Computed values

| formula | space group | system | theory | calculated largest energy gap near the Fermi level [eV] | calculated occupied-unoccupied gap [eV] |
|---|---|---|---|---|---|
| monoclinic Ag1 S2 Y1 | P2/m | Cu(Ag) defect, 1 in 8 | HISS | 3.158 | 3.158 |